[SCAN] orthorhombic elemental iodine: unit cell dimension a = 7.670 Å, b = 4.572 Å, lattice parameter c = 9.811 Å; vs experiment: a = 4.78, c = 9.77 Å (on the paper's own axes)